Computed values

| formula | space group | case | method | remark | result |
|---|---|---|---|---|---|
| CuIr2Al4 | P4/mmm | - | r2SCAN | - | volume 14.8 Å³ per atom |
| Ga2AsSb | Pmn2_1 | Zn at the Ga position (next to 1 As and 3 Sb), 1 in 16 | PBEsol | - | calculated gap between filled and empty levels 0.000 eV |
| La3RuTe | C2/m | - | N12 | doubtful: it includes the strain energy of another functional's geometry | formation energy -0.69 eV per atom |
| Ni7Al3 | C2/m | neutral Al vacancy (next to 2 Al and 10 Ni), 30-atom cell | PBEsol | - | density of states within about 0.4 eV of the Fermi level 0.948 states/eV per atom |